Calculated properties

The (110) surface of TaCo2Al [P4/mmm] (3.9 Å film) was studied in r²SCAN, where its D(E) averaged from about 0.2 eV below to about 0.2 eV above E<sub>F</sub> equals 0.964 states/eV per atom. Within PBEsol, HfZrW<sub>4</sub> [F-43m] is found to have a D(E) averaged from about 0.4 eV below to about 0.4 eV above E<sub>F</sub> of 0.482 states/eV per atom. Within HSE06@PBE, a sheet of gallium telluride [R3m] (3-layer-thick film) (remark: doubtful) is found to have an electron affinity χ of 3.91 eV. In the lab, La (A3 (hexagonal), P63/mmc) shows a work function of 3.3 eV (thermionic emission). Within PBE, the (001) surface plane of β-lanthanum (film thickness 5.1 Å) is found to have a work function of 2.81 eV. Within PBEsol, the (001) surface plane of hafnium germanate [I4<sub>1</sub>/a] (film thickness 5.3 Å) is found to have an ionization potential (IP) of 7.24 eV. An Al dopant on a Si site (site 2 of 3) in SnGe<sub>2</sub>Si<sub>3</sub>N<sub>8</sub> [Pm] (sublattice concentration 1/9) was studied in PBE+D3(BJ), where its theoretical maximum gap around the Fermi energy equals 2.406 eV and its theoretical energy separation between the highest filled and lowest empty states equals 0.000 eV. The (110) surface plane of Fe<sub>3</sub>Co<sub>2</sub>Pt [P4/mmm] (film thickness 7.8 Å) was studied in PBE, where its magnetic moment equals 2.07 μ_B/atom. A sheet of Ge2SSe [P21/m] (1 layer) was studied in PET-OMat-S (machine-learned potential) (remark: doubtful: it includes the strain energy of another functional's geometry), where its formation energy equals -0.21 eV atom⁻¹. Measurements on Li3Sb (α, Na3As type, P63/mmc) find an ionisation energy of 3.9 eV (photoemissive threshold). Within HSE06@PBE, the (11-20) surface plane of lithium antimonide [P6<sub>3</sub>/mmc] (film thickness 11.4 Å) is found to have an ionization potential (IP) of 4.52 eV. Within AM05, LiBiBa6N2 [P-6m2] (remark: doubtful) is found to have a D(E) averaged from about 0.4 eV below to about 0.4 eV above E<sub>F</sub> of 0.557 states/eV per atom. niobium digermanide [P3<sub>2</sub>12] was studied in PBE (remark: doubtful: the average over energy may be far from the value at the Fermi level itself, and can even change the other way), where its D(E) averaged from about 0.4 eV below to about 0.4 eV above E<sub>F</sub> equals 0.365 states/eV per atom. Within LAK, TaSiAs [P4/nmm] is found to have a D(E) averaged from about 0.4 eV below to about 0.4 eV above E<sub>F</sub> of 0.229 states/eV per atom. InGa3Se4 [P3m1] (under -1% of biaxial strain in the (0001) plane) was studied in PBE+D3(BJ), where its a equals 3.795 Å and its unit cell dimension c equals 16.16 Å. Within LDA, a sheet of scandium chloride [R-3] (1 layer thick) is found to have an electron band mass of 1.74 m₀. Within r²SCAN, Nb<sub>2</sub>VCN<sub>2</sub> [Amm2] is found to have a D(E) averaged from about 0.4 eV below to about 0.4 eV above E<sub>F</sub> of 0.487 states/eV per atom. The (001) surface of CuSe2 [Pa-3] (6.0 Å film) was studied in r²SCAN, where its D(E) averaged from about 0.2 eV below to about 0.2 eV above E<sub>F</sub> equals 0.807 states/eV per atom. Cd4SO3 [Pm-3m] was studied in MACE-MPA-0 (machine-learned potential), where its Debye temperature from elastic constants equals 321.4 K. A sheet of alpha-tellurium monoiodide (1 layer thick) was studied in PBE+D3(BJ) (remark: doubtful), where its cleaving energy equals 0.33 J m⁻². Within HSE06, the (11-20) surface of LiCuClBr [P3m1] (3.9 Å film) is found to have a theoretical band-gap energy of 4.13 eV. The (111) surface plane of Cu3Au-type MnZn<sub>3</sub> (film thickness 4.4 Å) was studied in PBE (remark: not the ground state), where its γ<sub>surf</sub> equals 0.94 J m⁻². A neutral W vacancy (site 2 of 3) in W<sub>3</sub>MoS<sub>8</sub> [Pmm2] (24-atom supercell, referenced to the pure elements) was studied in LDA (remark: doubtful: it includes the strain energy of another functional's geometry), where its formation enthalpy equals 6.68 eV. Within r²SCAN, the (11-20) surface plane of In<sub>2</sub>PSb [R3m] (film thickness 6.6 Å) is found to have an ionization potential (IP) of 5.04 eV. Within PBEsol, a (010) film of InSn (~10 Å slab cut parallel to {110} of the cubic parent structure, with Cd occupying the outermost In sites) is found to have a theoretical band-gap energy of 0.00 eV. Within HSE06, a neutral Al-on-P antisite (site 1 of 2) in Al2AsP [P3m1] (32-atom cell) is found to have a theoretical energy separation between the highest filled and lowest empty states of 0.000 eV.